Calculated properties

Crystal & Case & Functional & Remark & Result \\
\hline
bilayer-stepped 4H-SiC(0001), otherwise H-saturated & reaction H(g) + SiH3* → SiH2* + H2(g) (abstraction by a radical) at a surface C atom at a step's edge, next to an H-covered C atom, in-plane cell area 2.62 nm² & rev-vdW-DF2//r²SCAN+rVV10 & not checked against measurements & E$_{rxn}$ (separated products vs. separated reactants) -0.87 eV; reaction energy ΔE, separated reactants → adsorbed products (before desorption) -0.90 eV; desorption energy of the volatile product 0.03 eV \\
otherwise Cl-passivated Si(001)-2×1 surface & reaction H* + H* → H2(g) (recombinative desorption) at the two atoms of one dimer (Si-H and Ge-H), slab model with a 2.36 nm² lateral cell & ωB97M-V//r²SCAN+rVV10 & not checked against measurements; other bonds change too; the surface rearranged as it relaxed & reaction energy to the separated products 2.02 eV; reaction energy, final state = products on the surface before desorption 1.86 eV; desorption energy of the volatile product 0.16 eV \\
bond scission of adsorbed NH$_3$ that gives NH$_2$* and H* on tungsten (110) & - & rev-vdW-DF2 & not checked against measurements & reaction energy at infinite separation of the adsorbed species -0.87 eV \\
a-HfO$_2$ with a surface OH coverage of 6.7 per nm² & reaction O-H* + Hf(NMe2)4 → O-Hf(NMe2)3* + HNMe2 (Hf(NMe2)4 = tetrakis(dimethylamido)hafnium) at a full inhibitor layer of acetylacetone (enol) (bound by Hacac + OH* → C5H7O2* + H2O; 3.3 per nm²), less one molecule per cell,, 1.19 nm² of surface per supercell & rev-vdW-DF2//r²SCAN+rVV10 & not checked against measurements; a surface atom is drawn up, over an unknown barrier; one patch of a glass that a learned potential made & energy of the adsorbed products relative to the separated reactants -0.24 eV; reaction energy including product desorption, relative to the separated reactants 0.19 eV \\
Ti(0001) with 7.6 F/nm² on the terrace & etch step *TiF + *F → TiF2(g) (the Ti is an adatom, and takes F from the terrace), periodic surface cell, 1.19 nm² in area & RPBE//r²SCAN+rVV10 & not checked against measurements; its electronic state is in doubt; r2SCAN+rVV10's magnetism here may be an artefact; the initial surface has a lower form & ΔE$_r$ for forming the adsorbed products, before they desorb 0.21 eV; energy of reaction forming the adsorbed product, lowest-energy structure found 0.11 eV \\
the reaction CH2NH2* → CHNH2* + H* on Ni(111) & - & optB88-vdW//rev-vdW-DF2 & not checked against measurements & reaction energy at infinite separation of the adsorbed species 0.08 eV \\
the reaction Ru(tmm)(CO)3* + O* → Ru(CH2C(CH)CH2)(CO)3* + OH* on Ru(0001) & tmm: trimethylenemethane & rev-vdW-DF2 & this method puts whole depositions too far uphill; a ligand is bound by another atom than usual & reaction energy at infinite separation of the adsorbed species -0.19 eV \\
the reaction Ru(Me-amd)(CO)* → Ru(Me-amd)* + CO* on Ru/Si-terminated CsCl-type RuSi(110) & Me-amd: N,N'-dimethylacetamidinate & rev-vdW-DF2 & this method puts whole depositions too far uphill & reaction energy at infinite separation of the adsorbed species 0.66 eV \\
cleavage of hydrogen from surface-bound CH$_3$N(CH$_2$)CH$_3$, with CH$_3$N(CH$_2$)CH$_2$ and H both staying adsorbed, on RuAl(100) terminated by aluminum & - & r²SCAN+rVV10//rev-vdW-DF2 & not checked against measurements & reaction energy at infinite separation of the adsorbed species 0.37 eV \\
BSG oxide with a 4:15 B-to-Si atomic ratio (simulation cell Si$_{30}$B$_8$O$_{72}$) & reaction Si-O + HF → Si-F + H-O of one molecule with one Si-O bond, breaking one 1.63 Å bond picked to give a low-energy product, where the target Si has 4 bonds to O and the outgoing O has 1 to B and 1 to Si, meeting at 137° & rev-vdW-DF2 on r²SCAN+rVV10 geometries & the same calculation in r2SCAN+rVV10 missed its lab check on reaction energies; the glass is a bond-switching model & reaction energy relative to the gas-phase molecule and the pristine glass (negative = exothermic) -0.80 eV \\
the reaction SiH2Cl* → SiH2* + Cl* on Co/Si-terminated CoSi2(110) & - & RPBE//rev-vdW-DF2 & not checked against measurements & reaction energy at infinite separation of the adsorbed species 0.11 eV \\
the reaction H2* → 2 H* on Mo(110) precovered with 1.7 (Cp) per nm² & 1.75 nm² cell & r²SCAN+rVV10//rev-vdW-DF2 & not checked against measurements & reaction energy at infinite separation of the adsorbed species -1.09 eV \\
cleavage of hydrogen from surface-bound C$_2$H$_6$, with C$_2$H$_5$ and H both staying adsorbed, on NiSi$_2$(111) terminated by silicon & - & optB88-vdW//rev-vdW-DF2 & not checked against measurements & reaction energy at infinite separation of the adsorbed species -0.43 eV \\
bond scission in SiH$_3$Br* yielding SiH$_2$Br* + H* on hexagonal MoSi$_2$(10$\bar{1}$1) terminated by Si atoms & - & RPBE//rev-vdW-DF2 & not checked against measurements & reaction energy at infinite separation of the adsorbed species -0.52 eV \\
the reaction BO* → B* + O* on Si-terminated MnP-type RhSi(011) (axes b < a < c) & - & RPBE//rev-vdW-DF2 & not checked against measurements & reaction energy at infinite separation of the adsorbed species 2.33 eV \\
scission of surface-bound CH$_3$CH into surface-bound CH$_3$ and CH on Cu(111) & - & RPBE//rev-vdW-DF2 & not checked against measurements & reaction energy at infinite separation of the adsorbed species 0.93 eV \\
cleavage of chlorine from surface-bound SiClF$_3$, with SiF$_3$ and Cl both staying adsorbed, on TaSi$_2$(10$\bar{1}$2) terminated by silicon & - & rev-vdW-DF2 & not checked against measurements & reaction energy at infinite separation of the adsorbed species -0.88 eV \\
COH* dissociation into OH* and C* on the Al/Co-terminated CoAl(110) surface & - & optB88-vdW//rev-vdW-DF2 & not checked against measurements & reaction energy at infinite separation of the adsorbed species -0.27 eV \\
methylated amorphous SiO$_2$ with 2.8 Si-CH$_3$/nm² and 1.4 OH/nm² (model of SiOCH) & reaction Ru(tmm)(CO)3 → Ru(tmm)(CO)2* + CO (Ru(tmm)(CO)3 = tricarbonyl(trimethylenemethane)ruthenium) at a full inhibitor layer of 1,3-dimethylimidazol-2-ylidene (bound by IMe + H* → C5H9N2*; 0.7 per nm²), 1.45 nm² of surface per supercell & optB88-vdW//r²SCAN+rVV10 & not checked against measurements; one patch of a glass that a learned potential made; the slab may have a lower form & energy of the adsorbed products relative to the separated reactants 0.51 eV; reaction energy including product desorption, relative to the separated reactants 0.78 eV \\
Cu$_2$O(100) with a bridging OH density of 5.6 nm⁻², as a model of the native oxide on Cu & reaction OH* + H2 → H* + H2O, 1.43 nm² of surface per supercell & optB88-vdW//r²SCAN+rVV10 & not checked against measurements; the gaseous product is hardly bound there & energy of the adsorbed products relative to the separated reactants 0.64 eV \\
the reaction Al(C2H5)(acac)* → Al(acac)* + C2H5* on Al/Ir-terminated IrAl(110) & acac: acetylacetonate & rev-vdW-DF2 & this method puts whole depositions too far uphill & reaction energy at infinite separation of the adsorbed species 0.17 eV \\
H loss from cyclo[CH$_2$CH$_2$CH$_2$CH$_2$CH$_2$]* to the surface, giving cyclo[CH$_2$CH$_2$CH$_2$CH$_2$CH]* + H*, on Ir(211) & - & rev-vdW-DF2 & not checked against measurements & reaction energy at infinite separation of the adsorbed species -0.75 eV \\
*SiF$_3$CH$_3$ → *CH$_3$ + *SiF$_3$ on the Si-terminated (10$\bar{1}$2) facet of NbSi$_2$ & - & rev-vdW-DF2 & not checked against measurements & reaction energy at infinite separation of the adsorbed species -0.34 eV \\
cleavage of nitrogen from surface-bound CCN, with C2 and N both staying adsorbed, on Al$_3$Ta(110) terminated by aluminum & - & RPBE//rev-vdW-DF2 & not checked against measurements & reaction energy at infinite separation of the adsorbed species 0.57 eV \\
reaction Ir(cyclo[CCHCHCHCH])(C2H4)2* → Ir(C2H4)2* + cyclo[CCHCHCHCH]* on Si-terminated IrSi(011) (axes b < a < c) & - & rev-vdW-DF2 & this method puts whole depositions too far uphill & reaction energy at infinite separation of the adsorbed species -0.15 eV \\
Si(110), with one H on each top Si atom & reaction Si-H* + MoO2Cl2 → Si-MoO2Cl* + HCl, 1.25 nm² cell & rev-vdW-DF2//r²SCAN+rVV10 & not checked against measurements; the product isn't quite the equation's & reaction energy including product desorption, relative to the separated reactants 0.77 eV \\
reaction Ti(N(CH3)2)(Cp)* → Ti(N(CH3)2)* + (Cp)* on Al-terminated Al3Ti(110) & - & r²SCAN+rVV10//rev-vdW-DF2 & this method puts whole depositions too far uphill; the program warned about an electronic state & reaction energy at infinite separation of the adsorbed species 1.51 eV \\
the reaction NHNH* → NHN* + H* on Mo/N-terminated β-Mo2N(001) & - & RPBE//rev-vdW-DF2 & not checked against measurements & reaction energy at infinite separation of the adsorbed species -0.03 eV \\
bare Pt(111) & reaction HfCpCl3 → C5H4Cl3Hf* + H* (by C-H scission; HfCpCl3 = trichloro(cyclopentadienyl)hafnium), 1.07 nm² cell & RPBE//r²SCAN+rVV10 & not checked against measurements; its electronic state is in doubt & annealed-surface reaction energy, separated reactants to adsorbed products 0.60 eV \\
Ta(110) with 0.8 F/nm² on the terrace & etch step *TaOF2 + *F → TaOF3(g) (the Ta is an adatom, and takes F from the terrace), periodic surface cell, 1.23 nm² in area & r²SCAN+rVV10 & not checked against measurements & reaction energy to the separated products 4.07 eV; ΔE$_r$ for forming the adsorbed products, before they desorb 0.48 eV; energy to desorb the gaseous product 3.58 eV \\
amorphous Al2O3 with 7.2 OH per nm² & reaction O-[C3H7Cl2Si]* + MoO2Cl2 → O-MoOCl2(O[C3H7Cl2Si])* at a full inhibitor layer of trichloro(propyl)silane (bound by Si(nPr)Cl3 + H* → SiC3H7Cl2* + HCl; 2.7 per nm²), 1.11 nm² cell & rev-vdW-DF2//r²SCAN+rVV10 & not checked against measurements; one patch of a glass that a learned potential made; the slab has a lower form & energy of the adsorbed products relative to the separated reactants -0.76 eV \\
surface step MoI$_4$* + H* ⟶ MoI$_3$* + HI* on Mo$_5$Si$_3$(110) terminated by Si & - & RPBE//rev-vdW-DF2 & this method puts whole depositions too far uphill & reaction energy at infinite separation of the adsorbed species -0.17 eV \\